Calculated properties

| Crystal | Space group | Theory | Calculated band gap E_g [eV] |
|---|---|---|---|
| In₂ZnCu₂S₅ | C222₁ | DD-RSH-CAM with spin-orbit coupling | 1.99 |
| Ti₂Hf | P6/mmm | revTPSS | 0.00 |
| InBiO₄ | Cmmm | HSE06 with spin-orbit coupling | 0.78 |
| antiperovskite Li₃OCl | - | an optimally tuned hybrid | 7.94 |